Computed values

Formula; Space group; System; Functional; Remark; Result
Si_i point defect near the SiO2-on-Si3N4 interface; -; 2.3 Å deep in a-Si3N4 from interface 1, 2 N bonded in charge state +2, 1 N + 3 Si bonded in charge state -2; HSE; "one site in one model; includes a wider rearrangement of the stack; this method missed its lab check"; "(0/-1) charge transition level above the a-Si3N4 VBM 3.03 eV; Ec − E(0/-1), amorphous Si3N4 1.41 eV; (0/-1) charge transition level above the a-SiO2 VBM 5.45 eV; Ec − E(0/-1), amorphous SiO2 2.02 eV"
indium phosphide (InP); #216; Cu_i at the P core of the full 60° dislocation, Burgers vector 1/2⟨110⟩, line along ⟨110⟩, glide plane (111), core structure: glide set, with a 5/7 ring and a single period, one defect per 16.7 Å of line; HSE06 on r2SCAN geometries; not checked against measurements; "lowest-formation-energy charge state in the dislocation core, EF − EV = 63% of Eg 1 e; lowest-formation-energy charge state in the bulk crystal, EF − EV = 63% of Eg 1 e"
single aluminum atom on the (110) face of iridium; -; -; RPBE; the same calculation in r2SCAN+rVV10 missed its lab check on barriers; "surface migration energy by the hopping mechanism, easiest direction 0.282 eV; second-lowest directional hopping barrier for surface diffusion 1.184 eV; adatom–surface atom exchange barrier, Eex 0.839 eV"
ruthenium (10-10) surface, bare before adsorption, with 17.4 × 10¹⁴ F atoms/cm² adsorbed; -; removal of one surface atom as RuF3(g), A = 0.92 nm² per surface cell; rev-vdW-DF2//r2SCAN+rVV10; "not checked against measurements; a rebuilt layer, which a real surface needn't reach; an upper bound; its electronic state is in doubt; r2SCAN+rVV10's magnetism here may be an artefact"; minimum removal energy over the sites sampled, any ligands coming from the surface 2.31 eV
H-transfer step from adsorbed HN(CH3)2 to the Pt(111) surface, HN(CH3)2* → N(CH3)2* + H*; -; -; rev-vdW-DF2; not checked against measurements; reaction energy with each species adsorbed separately 0.65 eV
bare Rh(111) surface; -; "C atom (in C4CrO4; bonded to O and Cr, and to Rh of the surface; C-O 1.17 Å, C-Cr 2.02 Å, C-surface Rh 2.03 Å) of reacted Cr(CO)6 (split into C4CrO4 (on Rh) and 2 × CO (on Rh)), coverage = 1.01/nm2"; RPBE ΔSCF on r2SCAN+rVV10 geometries; "not checked against measurements; other products may be lower"; C 1s BE shift (adsorbate-free surface WF added, ref. C bound to O and Cr in Cr(CO)6 gas) -3.28 eV
reaction Hf(CH3O)(MeCp)2(CH2)* → Hf(CH3O)(MeCp)2* + CH2* on Hf/N-terminated HfN(100); -; -; RPBE//rev-vdW-DF2; this method puts whole depositions too far uphill; reaction energy with each species adsorbed separately 0.73 eV
Si2H6 adsorbed on Si-terminated NbSi2(10-12) precovered with 9.1 Cl per nm²; -; lateral cell area: 1.53 nm²; r2SCAN+rVV10//rev-vdW-DF2; "the same calculation in rev-vdW-DF2 missed its lab check on clean surfaces; the surface itself rearranges; the layer rearranges into a lower form than its reference; an adsorbed state may be short-lived; it may split as it lands; the layer has a lower arrangement that the search missed; the search may have missed a lower arrangement of the layer; may include a further rebuilding of the surface"; adsorption energy (negative values indicate binding) -0.31 eV